With r²SCAN+rVV10, we obtain for an isolated Si adatom on the bare InAs(110) surface (remark: a lower site may have been missed; the adatom is metastable, as it's lower once it enters or rearranges the surface) a shortest adatom–As bond length at the global-minimum site of 2.49 Å, a vertical distance above the outermost atom of the clean surface, at the minimum-energy site of -0.14 Å, a net atomic charge from Bader analysis at the most stable site of 0.35 e and a magnitude of the adatom's Hirshfeld magnetic moment (spin only) at the lowest-energy site of 0.00 Bohr magnetons.